Simulation summary

## N₃O₅F [P1]
r2SCAN+D4 results
magnetization M: 0.00 Bohr magnetons per atom

## CaIrGe₃ [I4mm]
r²SCAN results
magnetization M: 0.00 Bohr magnetons per atom

## LiVPO₄ [Pnma]
r2SCAN+U results
magnetization M: 0.00 Bohr magnetons per atom

## 3R-molybdenum diselenide [R3m]
r2SCAN+rVV10 results
magnetization M: 0.00 Bohr magnetons per atom

## stannite Cu2HgGeTe4 [I-42m]
r2SCAN+rVV10 results
magnetization M: 0.00 Bohr magnetons per atom

## TiTa₆W [R3m]
r2SCAN+rVV10 results
magnetization M: 0.00 Bohr magnetons per atom

## AlSb₂S₄Cl [C2/m]
r2SCAN+rVV10 results
magnetization M: 0.00 Bohr magnetons per atom

## α-B2O3 [P3121]
r2SCAN+rVV10 results
magnetization M: 0.00 Bohr magnetons per atom

## Cs₂SBr₄ [P4/mmm]
r2SCAN+rVV10 results
magnetization M: 0.00 Bohr magnetons per atom

## K₂LiCaAu [P2₁/m]
r²SCAN results
magnetization M: 0.00 Bohr magnetons per atom

## bismuth tungstate [I4̄2m]
r2SCAN+rVV10 results
magnetization M: 0.00 Bohr magnetons per atom

## Cs₂OsO₄ [P2₁/c]
r²SCAN results
magnetization M: 0.00 Bohr magnetons per atom

## NaCuS [P6₃/mmc]
r²SCAN results
magnetization M: 0.00 Bohr magnetons per atom

## RhGaAs [F-43m]
r²SCAN results
magnetization M: 0.00 Bohr magnetons per atom

## LiLuSe2 [P3m1]
r²SCAN results
magnetization M: 0.00 Bohr magnetons per atom

## MgAu₂Al [Fm3̄m]
r²SCAN results
magnetization M: 0.00 Bohr magnetons per atom

## Cs₂SnH₂Cl₄ [C2/m]
r²SCAN results
magnetization M: 0.00 Bohr magnetons per atom

## Sr2NbO4 [Pbam]
r2SCAN+rVV10 results
remark: the magnetic order is undecided
magnetization M: 0.14 Bohr magnetons per atom

## Re₂Co [P6₃/mmc]
GGA-PBE results
magnetization M: 0.00 Bohr magnetons per atom

## MgB [P6₃/mmc]
r²SCAN results
magnetization M: 0.00 Bohr magnetons per atom

## Li₂AlSi₂ [I4₁/amd]
r²SCAN results
magnetization M: 0.00 Bohr magnetons per atom

## Li₂Cd₃B₂S₇ [P1]
r²SCAN results
magnetization M: 0.00 Bohr magnetons per atom

## lithium hexafluorozirconate [P4₂/mnm]
r²SCAN results
magnetization M: 0.00 Bohr magnetons per atom

## Chevrel-type CdMo₆S₈
r²SCAN results
magnetization M: 0.00 Bohr magnetons per atom